Computed values

We ran r2SCAN+D3(BJ)-ATM on orthorhombic GeSeTe in Immm (under 1.5 GPa) and found that its density of states within about 0.2 eV of the Fermi level is 0.200 states/eV per atom.
When orthorhombic TaMoN₂ in Pmma is calculated with r2SCAN meta-GGA, the density of states within about 0.2 eV of the Fermi level is 0.444 states/eV per atom.